First-principles data

In$_3$GaBi$_4$ (space group I$\bar{4}$2m) was studied in r²SCAN, where its formation energy equals -0.06 eV/atom.
Cd3ZnTe4 (space group R3m) was studied in LMBJ, where its hole mass (harmonic mean over directions) equals 0.324 m_e.